formula	space group	method	result
PdPt9Al2	P4/mmm	DFT (r2SCAN)	avg. Bader charge (Pd) 0.16 e; avg. Bader charge (Pt) -0.51 e; avg. Bader charge (Al) 2.21 e
MoRhIr$_{4}$	Cmmm	DFT (r2SCAN)	avg. Bader charge (Mo) 1.21 e; avg. Bader charge (Rh) -0.14 e; avg. Bader charge (Ir) -0.27 e
PmZnSbO	P4/nmm	DFT (r2SCAN)	avg. Bader charge (Pm) 2.06 e; avg. Bader charge (Zn) 0.36 e; avg. Bader charge (Sb) -1.01 e; avg. Bader charge (O) -1.40 e
Fr$_{2}$MoF$_{6}$	I4/mmm	r2SCAN+U	avg. Bader charge (Fr) 0.96 e; avg. Bader charge (Mo) 2.59 e; avg. Bader charge (F) -0.75 e
SnSeS	Pmn2$_{1}$	r2SCAN+rVV10	avg. Bader charge (Sn) 1.53 e; avg. Bader charge (Se) -0.68 e; avg. Bader charge (S) -0.85 e
Ni$_{2}$SnS$_{3}$	P$\bar{3}$m1	DFT (r2SCAN)	avg. Bader charge (Ni) 0.55 e; avg. Bader charge (Sn) 0.98 e; avg. Bader charge (S) -0.69 e
La$_{4}$InSnO	Cmcm	DFT (r2SCAN)	avg. Bader charge (La) 1.33 e; avg. Bader charge (In) -1.90 e; avg. Bader charge (Sn) -2.00 e; avg. Bader charge (O) -1.44 e
Y$_{3}$Mg$_{3}$ZnGa$_{2}$	P$\bar{6}$2m	DFT (r2SCAN)	avg. Bader charge (Y) 1.51 e; avg. Bader charge (Mg) 1.32 e; avg. Bader charge (Zn) -3.09 e; avg. Bader charge (Ga) -2.70 e
ScZnGaSn	Pmmm	DFT (r2SCAN)	avg. Bader charge (Sc) 1.41 e; avg. Bader charge (Zn) -0.25 e; avg. Bader charge (Ga) -0.55 e; avg. Bader charge (Sn) -0.62 e
Cu2CoSe4	C2/m	DFT (r2SCAN)	avg. Bader charge (Cu) 0.53 e; avg. Bader charge (Co) 0.55 e; avg. Bader charge (Se) -0.40 e
K$_{3}$AgF$_{6}$	P2$_{1}$/c	DFT (r2SCAN)	avg. Bader charge (K) 0.90 e; avg. Bader charge (Ag) 1.57 e; avg. Bader charge (F) -0.71 e
TaRhAu	Imm2	DFT (r2SCAN)	avg. Bader charge (Ta) 1.58 e; avg. Bader charge (Rh) -0.72 e; avg. Bader charge (Au) -0.86 e
Sc$_{6}$Ga$_{2}$CO	P4/mmm	DFT (r2SCAN)	avg. Bader charge (Sc) 1.45 e; avg. Bader charge (Ga) -2.34 e; avg. Bader charge (C) -2.41 e; avg. Bader charge (O) -1.60 e
C12H4Cl4O2	P-1	r2SCAN+rVV10	avg. Bader charge (C) 0.21 e; avg. Bader charge (H) 0.12 e; avg. Bader charge (O) -1.15 e; avg. Bader charge (Cl) -0.19 e
Rb$_{3}$Sr(BO$_{3}$)$_{2}$	P$\bar{3}$m1	DFT (r2SCAN)	avg. Bader charge (Rb) 0.86 e; avg. Bader charge (Sr) 1.65 e; avg. Bader charge (B) 2.40 e; avg. Bader charge (O) -1.50 e
YNiTe$_{2}$	P2/m	r2SCAN+rVV10	avg. Bader charge (Y) 1.76 e; avg. Bader charge (Ni) -0.03 e; avg. Bader charge (Te) -0.86 e
BaZn$_{2}$Al$_{3}$	P6/mmm	DFT (r2SCAN)	avg. Bader charge (Ba) 1.12 e; avg. Bader charge (Zn) -0.84 e; avg. Bader charge (Al) 0.19 e
CaMg$_{10}$Ag$_{2}$	Fmmm	DFT (r2SCAN)	avg. Bader charge (Ca) 1.33 e; avg. Bader charge (Mg) 0.81 e; avg. Bader charge (Ag) -2.75 e
AuPb$_{3}$	I$\bar{4}$2m	DFT (r2SCAN)	avg. Bader charge (Au) -0.78 e; avg. Bader charge (Pb) 0.26 e
ScTc$_{2}$Be$_{9}$	P6$_{3}$/mmc	DFT (r2SCAN)	avg. Bader charge (Sc) 1.48 e; avg. Bader charge (Tc) -1.88 e
Mg$_{5}$TiIn$_{2}$	Amm2	DFT (r2SCAN)	avg. Bader charge (Mg) 1.24 e; avg. Bader charge (Ti) -0.10 e; avg. Bader charge (In) -3.05 e
Au7Al3	P63mc	DFT (r2SCAN)	avg. Bader charge (Au) -0.84 e; avg. Bader charge (Al) 1.97 e
platinum dibromide (PtBr$_{2}$)	R$\bar{3}$m	r2SCAN+rVV10	avg. Bader charge (Pt) 0.36 e; avg. Bader charge (Br) -0.18 e
RbAu$_{2}$F$_{7}$	C2/c	DFT (r2SCAN)	avg. Bader charge (Rb) 0.94 e; avg. Bader charge (Au) 1.54 e; avg. Bader charge (F) -0.58 e
AgUSe3	R-3	r2SCAN+rVV10	avg. Bader charge (Ag) 0.44 e; avg. Bader charge (U) 1.97 e; avg. Bader charge (Se) -0.80 e
FeNi$_{3}$Pt	P$\bar{1}$	DFT (r2SCAN)	avg. Bader charge (Fe) 0.56 e; avg. Bader charge (Ni) 0.06 e; avg. Bader charge (Pt) -0.74 e
K$_{2}$TlNpS$_{4}$	P2/m	r2SCAN+rVV10	avg. Bader charge (K) 0.81 e; avg. Bader charge (Tl) 0.63 e; avg. Bader charge (Np) 2.02 e; avg. Bader charge (S) -1.07 e
BaTi6O11	Cmc21	r2SCAN+U	avg. Bader charge (Ba) 1.66 e; avg. Bader charge (Ti) 2.13 e; avg. Bader charge (O) -1.31 e
RaAgBr3	C2/m	r2SCAN+rVV10	avg. Bader charge (Ag) 0.48 e; avg. Bader charge (Ra) 1.61 e; avg. Bader charge (Br) -0.69 e
LaAu$_{4}$Ge	Cmcm	DFT (r2SCAN)	avg. Bader charge (La) 1.73 e; avg. Bader charge (Au) -0.49 e; avg. Bader charge (Ge) 0.22 e
LiCrAsO	Pmma	DFT (r2SCAN)	avg. Bader charge (Li) 0.89 e; avg. Bader charge (Cr) 1.31 e; avg. Bader charge (As) -0.88 e; avg. Bader charge (O) -1.32 e
RbV$_{3}$Cl$_{12}$	P$\bar{3}$	r2SCAN+U+rVV10	avg. Bader charge (Rb) 0.89 e; avg. Bader charge (V) 1.83 e; avg. Bader charge (Cl) -0.53 e